1. cubic Fe$_{4}$Si$_{3}$Ge (space group #229): TPSS FeSi–FeGe mixing energy (Pm$\bar{3}$m endmembers as reference) 34.14 meV per atom